DFT results

When Ca2Y2In3 in R-3m is calculated with r²SCAN, the formation energy is -0.48 eV per atom.

We ran r²SCAN on Ca₂MgPt₄Sn₃ in P4̄m2 and found that its formation energy is -0.83 eV per atom.

When Ba₂LaFeO₅ in P2₁/c is calculated with r2SCAN+U, the formation energy is -2.88 eV per atom.

We ran r²SCAN on CaCuSn in Pnma and found that its formation energy is -0.49 eV per atom.